First-principles data

- freestanding (-111)-oriented monoclinic ZrO2 (P21/c) thin film with a thickness of 6 cation layers, bare, doped with 1 Si for Zr per 44 Å² cell, dopants in the outermost cation layer: PBEsol on r²SCAN+rVV10 geometries (remark: not checked against measurements) energy of solution of silicon from α-cristobalite, releasing monoclinic ZrO2 0.883 eV per Si, doping-induced shift of the dopant-side vacuum level relative to the far-side vacuum level 0.65 eV
- a free-standing (101) film of 6 cation layers cut from tetragonal (P42/nmc) Hf0.5Zr0.5O2, indexed on a 3.6 × 3.6 × 5.2 Å cell, Hf and Zr in alternate planes, bare, doped with 1 Si for Hf per 45 Å² cell, dopants in the outermost cation layer: r²SCAN on r²SCAN+rVV10 geometries (remark: not checked against measurements; the doped film is only metastable) energy of solution of silicon from α-cristobalite, releasing monoclinic HfO2 0.726 eV per Si, doping-induced shift of the dopant-side vacuum level relative to the far-side vacuum level 0.88 eV
- Pca2_1 HfO2 (100) slab in vacuum (6 cation layers), polar axis c, 1×2 cell, bare, doped with 1 Si for Hf per 51 Å² cell, dopants in the outermost cation layer: LDA on r²SCAN+rVV10 geometries (remark: not checked against measurements; the doped film is only metastable) energy of solution of silicon from α-cristobalite, releasing monoclinic HfO2 -0.044 eV per Si, doping-induced shift of the dopant-side vacuum level relative to the far-side vacuum level -0.04 eV